Computed values

Q: What does hybrid DFT (HSE06) give for CaFe2PtO6 (space group C2/c, monoclinic)?
A: The calculated band-gap energy is 3.14 eV.

Task: estimate the DFT (PBE) result for Zr5RhSb3 (space group P63/mcm, hexagonal).
Answer: calculated band-gap energy 0.00 eV

Task: estimate the hybrid DFT (HSE06) result for BaBeSn2S6 (space group P1, triclinic).
Answer: calculated band-gap energy 2.93 eV

Q: What does DFT (PBE) give for NaB3O5 (space group Pc)?
A: The calculated band-gap energy is 5.59 eV.